Simulation summary

bare Co(0001), reaction [C5H14NSi]* + HfCl4 → Cl* + [C5H14NSi]HfCl3* at a full inhibitor layer of (dimethylamino)trimethylsilane (bound by SiMe3(NMe2) → SiC5H14N* + ½ H2; 2.0 per nm²), 1.47 nm² cell / r²SCAN+rVV10 / partial charge of the reacting Co atom at the transition state from Bader analysis: 0.09 e / partial charge of the reacting N atom at the transition state from Bader analysis: -1.46 e / partial charge of the reacting Hf atom at the transition state from Bader analysis: 2.16 e / partial charge of the reacting Cl atom at the transition state from Bader analysis: -0.65 e